Si (elemental silicon) (P6₃/mmc, #194), growth-type intrinsic stacking fault (I1) on (0001), spacing between periodic images d = 48 Å by HSE06 on r2SCAN geometries => theoretical band gap without the fault 0.970 eV
oxygen vacancy close to the Si(001)–SiO₂ interface in structural model 2, 5.0 Å into the amorphous SiO2 from interface 1, total charge 0, reaction: Si-Si + H2O → Si-OH + H-Si by HISS (remark: one path at one site in one model; may include a change elsewhere in the stack; not checked against measurements) => energy of the initial state relative to the neutral site alone and H2O in the gas -0.24 eV, energy of the transition state relative to the neutral site alone and H2O in the gas 1.15 eV, energy of the final state relative to the neutral site alone and H2O in the gas -2.23 eV
AlF_ads on molybdenum (321) by r2SCAN+rVV10//rev-vdW-DF2 (remark: the same calculation in rev-vdW-DF2 missed its lab check on binding energies) => harmonic free energy of adsorption at 10 Pa (200 °C) -2.44 eV, harmonic free energy of adsorption at 10 Pa (300 °C) -2.21 eV, harmonic free energy of adsorption at 10 Pa (400 °C) -1.99 eV
RuAl (Pm-3m), Ta on Ru's site at the antiphase boundary on (110), with a shift of 1/2[1-11], after sliding sideways from the ideal structure by r2SCAN meta-GGA (remark: not checked against measurements; the reference site may not be converged) => segregation energy (on the site nearest the fault plane, negative if bound) -0.025 eV, segregation energy (on the lowest site near the fault, negative if bound) -0.029 eV